Computed values

crystal & case & functional & remark & result \\
\hline
gaseous AlH2(hmds) & hmds: bis(trimethylsilyl)amido & PBE0-D3(BJ) & - & r(Al-H) between the central atom and the ligand 1.582 angstrom; r(Al-N) between the central atom and the ligand 1.791 angstrom; intrinsic atomic orbital charge on the central Al 0.85 e; net Bader charge on the Al center 2.29 e \\
an adlayer of CO on Al-terminated θ-CuAl2(001) & 1.46 nm² cell & r²SCAN+rVV10//rev-vdW-DF2 & not checked against measurements; may be too high, as it was run without spin & average chemisorption or physisorption energy per adsorbate at 0.7 per nm², negative if bound -0.80 eV \\
(001) CuCl$_{2}$ surface & reaction Cu(CO)* + CO(g) → Cu(CO)2* at a top Cu atom (originally bonded to 4 Cl), 1.67 nm² cell & RPBE//r²SCAN+rVV10 & not checked against measurements; a lower magnetic state may exist; an electron also moves, which the equation doesn't show; its electronic state is in doubt & ΔE$_{rxn}$ for the ligand-uptake step 0.03 eV \\
the gas-phase dissociative electron attachment e⁻ + SiH3(OtBu) → SiH3⁻ + OtBu & - & ωB97M-V//ωB97X-D3(BJ) & not checked against measurements & reaction threshold energy from thermochemistry at 0 K 3.31 eV \\
an isolated pair of neutral Cr and Hg atoms & lowest electronic state found, relative to the separate atoms & scalar-relativistic ωB97M-V & not checked against measurements & interaction energy ΔE$_{int}$ at 1.3 Å 51.56 eV; interaction energy ΔE$_{int}$ at 1.4 Å 35.04 eV; interaction energy ΔE$_{int}$ at 1.5 Å 24.02 eV; interaction energy ΔE$_{int}$ at 1.6 Å 16.38 eV; interaction energy ΔE$_{int}$ at 1.8 Å 7.414 eV; interaction energy ΔE$_{int}$ at 2 Å 3.159 eV \\
Si(001)-(2×1):H with one C atom in the nearest like top-layer position not directly bonded to the reaction site, which is itself not part of the H coverage & reaction Cl* + H* → HCl(g) (recombinative desorption) at the two atoms of one dimer (Si-Cl and Si-H), 2.36 nm² cell & HSE06-D3(BJ)//r²SCAN+rVV10 with a CCSD(T) cluster correction & r2SCAN+rVV10 missed its lab check on barriers; the saddle may be that of another motion & E$_{act}$ 2.78 eV; barrier for the back reaction of the adsorbed products 0.02 eV; overall energy barrier including desorption (largest rise from any state to a later one) 2.93 eV \\
gas-phase AlF$_{3}$···Al(CH$_{3}$)$_{2}$Cl adduct formed prior to ligand exchange to AlClF$_{2}$ and Al(CH$_{3}$)$_{2}$F & singlet & PBE0-D3(BJ)//ωB97X-D3(BJ) & not checked against measurements & relative enthalpy ΔH at 298 K (isolated reactants taken as zero) -149.9 kJ/mol \\
gaseous Hf(NCO)3⁺ & singlet, cation of: tris(isocyanato)hafnium & ωB97X-D3(BJ) & - & zero point energy (ZPE) 1.100 eV \\